First-principles data

At the DFT-r2SCAN level, SrCa₂CuN [P4/mmm, tetragonal] shows an energy of formation of -0.40 eV/atom.
At the r²SCAN+rVV10 level, TaNb₃Cr₈ [P-4m2, tetragonal] (remark: doubtful: it includes the strain energy of another functional's geometry) shows an energy of formation of 0.13 eV/atom.
According to SevenNet-l3i5 (machine-learned potential), KSmTe₂ [R-3m, rhombohedral] has an energy of formation of -1.44 eV/atom.
According to MACE-MPA-0 (machine-learned potential), MgLa₂HfO₆ [C2/m, monoclinic] has an energy of formation of -3.51 eV/atom.
At the r²SCAN+SOC level, Rb₂KTlCl₄ [P2/m, monoclinic] shows an energy of formation of -1.94 eV/atom.
According to RPA@r²SCAN, BAl₃N₂As₂ [P3m1, trigonal] has an energy of formation of -0.04 eV/atom.
According to DFT-HSE06, CsRbLi₂Br₂Cl₂ [Amm2, orthorhombic] has an energy of formation of -1.91 eV/atom.
At the DFT-HSE06 level, Ti₃MoAl₂ [P-3m1, trigonal] (remark: doubtful: it includes the strain energy of another functional's geometry) shows an energy of formation of -0.44 eV/atom.
According to rVV10, GaAl₃SeTe₅ [Pm, monoclinic] has an energy of formation of -0.39 eV/atom.
At the DFT-r2SCAN level, In3GaSb4 [Amm2] shows an energy of formation of -0.22 eV/atom.
Experiment gives CuS (P63/mmc) a formation enthalpy of -53.1 kJ/mol (298 K). At the RPA@r²SCAN level, CuS [F-43m, cubic] (remark: doubtful: it includes the strain energy of another functional's geometry) shows an energy of formation of -0.24 eV/atom.
At the r²SCAN+D3(BJ) level, Ga₅P₂As₃ [I-4m2, tetragonal] shows an energy of formation of -0.47 eV/atom.